Computed values

formula; space group; theory; remark; result
Pt2Rh2Mo; C2/m; DFT-r2SCAN; -; "shortest Rh–Rh distance 2.67 Å; nearest-neighbour bond length d(Rh–Pt) 2.70 Å; nearest-neighbour bond length d(Mo–Rh) 2.72 Å"
In2Au5Ba; Immm; DFT-r2SCAN; -; "bare intraband plasma frequency ħω_p 4.95 eV; minimum unscreened plasma energy over polarizations 4.62 eV; lowest plasmon excitation energy 10.46 eV; LSPR quality factor −ε′/ε″ (λ = 633 nm) 0.45; solar absorptance of an opaque sample 32 %; T_vis of a 10 nm film 24 %"
lanthanum fluoroselenide (LaSeF); P63/mmc; DFT-r2SCAN; -; "per-atom electron population of the occupied F(2p) states 5.4; occupied F 2p band centre relative to the VBM -5.19 eV"
OsAlSrO6; P312; r2SCAN shifted to the HSE06 gap; -; "calculated offset of the absorption onset above the band gap 0.07 eV; direct absorption onset at α = 10 μm⁻¹ 1.75 eV; 589 nm absorption coefficient due to k-conserving transitions 8.6 per μm; ideal PCE at 0.5 μm absorber thickness (direct transitions only) 24.8 %"
Np2CaK3O9; P-3m1; DFT-HSE06; -; largest magnitude of the magnetisation integrated over one Np-centred atomic sphere 0.98 μB
Rb2Y2USe6; C2/m; r2SCAN+rVV10; -; "electron effective mass me* along the a direction 4.9 m0; electron mass parallel to the b-axis 6.5 m0"
Mg4Rh3Cu; I4/mmm; DFT-r2SCAN; -; "average net Bader charge per Mg atom 1.58 e; average net Bader charge per Rh atom -1.78 e; average net Bader charge per Cu atom -0.96 e"
InZr4Te8; R-3m; r2SCAN+rVV10; metallic, and in good metals electrons carry most of the heat; "ratio of bulk to shear moduli (K/G) 1.15; longitudinal wave speed cL 2.94 km/s; transverse sound velocity 1.87 km/s; average sound velocity 2.05 km/s; characteristic Debye temperature Θ 191 K; minimum lattice thermal conductivity 0.36 W m⁻¹ K⁻¹"
Ru3Tm2Ge5; Ibam; DFT-r2SCAN; -; "L* (CIELAB colour) 72; CIE a* -2; b* -1; CIELAB chroma 2"
TaBi2CaO8; Cmmm; DFT-r2SCAN; -; "average Bader volume of Ca 11.6 Å3; average Bader volume of Bi 14.3 Å3; average Bader volume of Ta 9.2 Å3; average Bader volume of O 14.6 Å3"
Tl3CeCl7; Cm; r2SCAN+rVV10; -; "average Bader volume of Tl 30.9 Å3; average Bader volume of Ce 17.7 Å3; average Bader volume of Cl 30.2 Å3"
Ce2Ge3O9; P-1; r2SCAN+U shifted to the HSE06 gap; -; "direct absorption onset at α = 1 μm⁻¹ 5.10 eV; calculated offset of the absorption onset above the band gap 2.20 eV; direct absorption onset at α = 10 μm⁻¹ 6.47 eV; 589 nm absorption coefficient due to k-conserving transitions 0.00 per μm; ideal PCE at 0.5 μm absorber thickness (direct transitions only) 0.8 %"
C10H12MnN2O8S2; P21/c; r2SCAN+rVV10; -; average on-site plus induced spin moment μs per Mn 5 μB
BaAsS3; Pna21; r2SCAN+rVV10; -; "average Bader volume of Ba 26.5 Å3; average Bader volume of As 16.8 Å3; average Bader volume of S 29.3 Å3"
Pb2Cd(BO3)2; C2/m; DFT-r2SCAN; -; "average Bader volume of Pb 20.2 Å3; average Bader volume of Cd 13.7 Å3; average Bader volume of B 1.6 Å3; average Bader volume of O 14.1 Å3"
calcium borohydride diammoniate (Ca(NH3)2(BH4)2); Pbcn; DFT-HSE06; -; calculated band gap 7.17 eV
Cs2TeOF4; Cmcm; DFT-HSE06; -; calculated band gap 6.66 eV
SnAu7; C2/m; DFT-r2SCAN; -; "reflectance at a wavelength of 450 nm 56 %; reflectance at a wavelength of 550 nm 70 %; reflectance at a wavelength of 633 nm 77 %; reflectance at a wavelength of 650 nm 78 %"
C18H26CuN4O4S2; P-1; DFT-HSE06; -; calculated band gap 3.83 eV
Tl3Na2Br5; C2/m; r2SCAN+rVV10; -; "calculated Eg^dir 2.98 eV; calculated band gap including spin-orbit coupling 2.50 eV"
Ag3ClF3; P-1; DFT-HSE06; -; calculated band gap 1.15 eV
C6H16Cl2N2O3; P21; r2SCAN+rVV10; -; me* 1.10 m0
Mg3P2; R-3c; DFT-r2SCAN; -; "ab-plane effective electron mass 0.74 m0; electron effective mass along c 0.46 m0"
hafnium monophosphide (HfP); R3m; DFT-r2SCAN; -; nearest-neighbour bond length d(Hf–P) 2.55 Å